DFT results

Compound	Space group	Method	Electronic permittivity	Refractive index	Birefringence	Reflectance below the gap	Electronic polarisability [Å³ per formula unit]
Y(CO3)F	P-62m	HSE06	2.95	1.72	0.105	0.070	6.11
HfS3	P21/m	HSE06	6.36	2.52	0.444	0.187	12.5